Simulation summary

HSE predicts that a S_O center in O₃Sn₂ (R3̄) has a transition level above valence band (0/-2) of 2.75 eV and a transition level below conduction band (0/-2) of 0.47 eV.
r2SCAN+rVV10 with HSE06 band edges gives CdMg₂Te₃ (Cc) a p type limit above valence band of 0.19 eV and a n type limit below conduction band of 0.19 eV.
HSE predicts that a N_Sb center in KSb (P2₁/c) (4e Wyckoff site, (x, y, z) = (0.32, 0.6, 0.29)) has a transition level above valence band (+1/0) of 0.34 eV and a transition level below conduction band (+1/0) of 0.89 eV.
r²SCAN predicts that the (001) facet of CrGe₂La₆S₁₄ (P1) (outermost layer S, subsurface S and La) has a mean surface energy of 0.59 J/m² and a mean tensile surface stress averaged over directions of 1.1 N/m.
r²SCAN gives the (101) facet of Ni₂Pr₂Sn (Immm) (outermost layer a half-occupied layer of Ni, subsurface Pr) a surface energy of 1.15 J/m2.
r2SCAN with HSE06 band edges gives a Cl_O center in K₆O₇Si₂ (P2₁/c) (4e Wyckoff site, (x, y, z) = (0.43, 0.66, 0.63)) a unpaired electrons (charge +1) of 0.00, a unpaired electrons (charge 0) of 1 and a unpaired electrons (charge -1) of 0.00.
r²SCAN gives the (001) surface of NbNi4P16 (C2/c) (ending in P over P and NiP) a work function of 5.27 eV.
r²SCAN gives the (010) facet of O₂V (Pbca) (outermost layer O, subsurface V) a moment within spheres of topmost atoms (V) of 0.46 μB.